Q: What does HSE06 hybrid DFT give for Au2Pd2In [C2/m] (in the Au2Cu2In lattice)?
A: The theoretical VBM–CBM gap is 0.00 eV.